Calculated properties

Within r2SCAN+rVV10, a free-standing (110) film of 8 cation layers cut from monoclinic (P21/c) Hf0.5Zr0.5O2 (Hf and Zr in alternate planes, with 1 × (O replaced by 2 F) on each face per 38 Å² cell) (remark: not checked against measurements) is found to have a surface energy (mean of both faces, relative to the crystal and free HF and H2O at 0 K) of 0.6 J/m², an energy relative to the bulk monoclinic (P21/c) phase and free HF and H2O at 0 K of 174.3 meV per cation, an energy of the crystal that it was cut from relative to the bulk monoclinic (P21/c) phase of 0.4 meV per cation, an energy change from the bare film (per O replaced by 2 F, taking up HF and giving off H2O, negative if favorable) of -2.910 eV, a magnitude of the difference between its faces' vacuum levels of 0.05 eV and a change in ionisation energy from the bare film (from the bulk band edge, mean of both faces) of 2.26 eV.
a substrate-free HfO₂ film with a thickness of 8 cation layers, cut parallel to the (111) plane of the polar Pca21 crystal (polar axis c, with 4 H2O taken up on each face and 1 × (H⁺ taken off on the positive face and H⁺ added on the negative face) per 45 Å² cell) was studied in r2SCAN+rVV10 (remark: not checked against measurements), where its surface energy (mean of both faces, relative to the crystal and free H2O at 0 K) equals -0.3 J/m², its energy relative to the bulk monoclinic (P21/c) phase and free H2O at 0 K equals -6.5 meV per cation, its energy of the crystal that it was cut from relative to the bulk monoclinic (P21/c) phase equals 44.8 meV per cation and its energy change from the bare film (per cell, taking up H2O, negative if favorable) equals -12.190 eV.
an isolated slab with 6 metal-atom layers built from bulk P21/c ZrO₂ in the (010) orientation (with 2 HF taken up on each face per 27 Å² cell) was studied in one-shot HSE06 on r2SCAN+rVV10 orbitals and geometries (remark: not checked against measurements), where its surface energy (mean of both faces, relative to the crystal and free HF at 0 K) equals -0.8 J/m², its energy relative to the bulk monoclinic (P21/c) phase and free HF at 0 K equals -228.9 meV per cation and its energy change from the bare film (per HF taken up, negative if favorable) equals -1.770 eV.